First-principles data

formula & theory & remark & result \\
\hline
elementary step HCOOH* + * → CHOH* + O* on Ru(0001) & harmonic transition-state theory on rev-vdW-DF2 & this method missed its lab check on barriers & log10 k$_f$(200 °C) in s⁻¹ 6.0; log10 k$_f$(300 °C) in s⁻¹ 7.1; log10 k$_f$(400 °C) in s⁻¹ 7.8; log10 of the reverse rate constant in s⁻¹ at 300 °C, per site at unit coverages 2.5; log10 of the reactive sticking coefficient at 300 °C -2.4 \\
reaction Mo(N(CH3)2)3* → Mo(N(CH3)2)2* + N(CH3)2* on Mo(321) & harmonic transition-state theory on rev-vdW-DF2 & this method missed its lab check on barriers & log10 k$_f$(200 °C) in s⁻¹ 12.6; log10 k$_f$(300 °C) in s⁻¹ 12.7; log10 k$_f$(400 °C) in s⁻¹ 12.7; log10 of the reverse rate constant in s⁻¹ at 300 °C, per site at unit coverages 0.2 \\